Relaxed structures from a DFT study of Ga on Sn's site next to Ga on Sn's site in SnO2 (P42/mnm)

They can include metastable forms, forms that only their symmetry keeps from distorting, and reference structures, such as a clean host or a free molecule. Many lattices were held, and may come from another functional. Learned potentials proposed many of the starting structures, and made any amorphous part.

A supercell with the defect (2 Ga, 80 O and 38 Sn atoms, charge -1, net moment 1 μB), relaxed in HSE06:
120
Lattice="9.5191 -4.7596 -6.4013 -4.7596 -9.5191 6.4013 -9.5191 4.7596 -6.4013" pbc="T T T"
O 0.924 -0.95 -11.197
O 1.475 -3.317 -9.602
O -1.474 -1.462 -9.582
Sn -0.007 -0.02 -9.601
O -3.293 1.463 -9.612
O -3.839 -5.689 -8
O -0.934 -3.827 -7.998
O 3.834 -3.822 -7.987
Sn 2.377 -2.371 -7.998
O -3.864 -0.889 -7.951
O 0.92 -0.932 -7.999
O -5.68 0.931 -7.985
Sn -2.422 -2.342 -7.929
Ga -4.814 0.067 -6.474
O -3.298 -8.086 -6.401
O -1.462 -6.23 -6.405
O 3.307 -6.213 -6.403
Sn 4.773 -4.758 -6.39
Sn -4.726 -4.73 -6.39
Sn -0.016 -4.748 -6.398
O 1.466 -3.304 -6.4
O 6.23 -3.295 -6.398
O -6.165 -1.424 -6.383
Sn -0.032 -0.038 -6.389
O -3.323 1.416 -6.387
O -8.072 1.462 -6.4
O -3.274 -3.304 -6.329
O -1.459 -1.493 -6.328
O -3.797 -0.958 -4.853
O -5.646 0.898 -4.851
O -5.675 -8.609 -4.805
O -0.913 -8.595 -4.798
O 3.838 -8.596 -4.802
Sn -7.109 -7.125 -4.796
Sn -2.383 -7.148 -4.8
Sn 2.38 -7.138 -4.796
Sn 7.129 -7.139 -4.796
O -3.851 -5.713 -4.797
O 0.924 -5.692 -4.805
O 5.684 -5.679 -4.79
O -0.913 -3.86 -4.795
O -5.702 -3.848 -4.8
O 3.851 -3.839 -4.79
Ga -2.268 -2.5 -4.803
Sn -7.124 -2.351 -4.821
Sn 2.392 -2.385 -4.798
O -8.605 -0.912 -4.797
O 0.949 -0.918 -4.801
Sn -7.111 2.35 -4.808
O -3.296 -3.285 -3.268
O -1.482 -1.477 -3.268
O -1.439 -10.988 -3.203
Sn 0.015 -9.512 -3.197
Sn 4.762 -9.516 -3.197
O -3.302 -8.082 -3.199
O 1.474 -8.055 -3.182
O 6.21 -8.051 -3.179
O -6.206 -6.219 -3.18
O -1.457 -6.236 -3.195
O 3.31 -6.21 -3.205
Sn -9.506 -4.755 -3.202
Sn -0.004 -4.761 -3.205
Sn 4.773 -4.757 -3.16
Sn -4.739 -4.738 -3.208
O -8.054 -3.282 -3.209
O 1.465 -3.307 -3.203
O -10.985 -1.466 -3.203
O -6.189 -1.452 -3.214
Sn -9.537 0.008 -3.193
Sn -4.797 0.049 -3.204
Sn -0.025 -0.042 -3.21
O -3.291 1.435 -3.211
Sn -2.397 -2.375 -1.664
Sn 2.401 -11.901 -1.599
O 0.933 -10.45 -1.601
O -5.685 -8.617 -1.596
O -0.922 -8.607 -1.598
O 3.85 -8.591 -1.594
Sn -7.157 -7.173 -1.585
Sn -2.39 -7.152 -1.597
Sn 2.423 -7.101 -1.581
O -8.592 -5.682 -1.599
O -3.831 -5.677 -1.601
O 0.927 -5.675 -1.598
O -10.433 -3.834 -1.603
O -5.675 -3.825 -1.604
O -0.932 -3.842 -1.606
Sn -11.909 -2.392 -1.603
Sn -7.135 -2.373 -1.603
Sn 2.395 -2.395 -1.601
O -8.596 -0.917 -1.6
O -3.851 -0.901 -1.621
O 0.921 -0.944 -1.607
O -1.443 -10.976 0.001
O 3.322 -10.969 -0.004
Sn 0.015 -9.515 -0.001
O -3.315 -8.078 -0.002
O 1.463 -8.044 -0.008
O -10.984 -6.203 0.001
O -6.221 -6.218 -0.006
O -1.463 -6.228 0.003
Sn -9.517 -4.761 -0.001
Sn -4.759 -4.756 -0.005
Sn -0.01 -4.756 -0.002
O -8.055 -3.304 -0.002
O -3.309 -3.291 -0.018
O -1.473 -1.466 -0.018
Sn 0.003 -0.031 -0.001
O 0.941 -10.432 1.599
O -5.672 -8.586 1.603
O -0.915 -8.597 1.599
Sn -7.151 -7.155 1.58
Sn -2.396 -7.158 1.601
O -8.592 -5.678 1.601
O -3.837 -5.68 1.6
O -0.934 -3.837 1.601
O -1.445 -10.973 3.2
O -3.313 -8.08 3.203
O -6.223 -6.219 3.191
O -5.681 -8.614 4.799
